Experiment gives Mo2N (phase not stated) a formation enthalpy of -19.5 kcal/mol (298 K).
Q: What does OFR2 give for Mo$_{2}$N (dimolybdenum nitride) (Pnnm) (remark: doubtful: it includes the strain energy of another functional's geometry)?
A: The energy of formation is -0.40 eV per atom.